Computed values

An In atom (bonded to 4 O; 2.68 Å from the defect) at an O vacancy holding two H (charge +2; as one H on metal and a hydroxyl; the missing O was bonded to 2 Ga and 1 Zn; nearest metals Ga at 1.9 Å, Ga at 1.9 Å, Zn at 2.6 Å, In at 3.6 Å and Ga at 3.8 Å) in a-InGaZnO₄ (low density, 5.24 g/cc) was studied in HSE06 on r2SCAN geometries (remark: such values missed their lab check, which had only other elements; a learned potential made the glass), where its quadrupole coupling C_Q of ¹¹⁵In equals 243 MHz.